0.25 ML O(hcp)/Ru(0001)-(2×2), surface Ru atom (bonded to 9 Ru, and to N of the adsorbate; 1.2 Å below the adsorbate-free surface's top heavy atom) beside intact adsorbed NH, surface coverage 0.99 nm⁻² by RPBE ΔSCF on r2SCAN+rVV10 geometries → core-level Ru 3d5/2 binding energy (from the Fermi level, calibrated to one measured line) 279.75 eV, core-level Ru 3d5/2 binding-energy shift (relative to the substrate's own line) -0.25 eV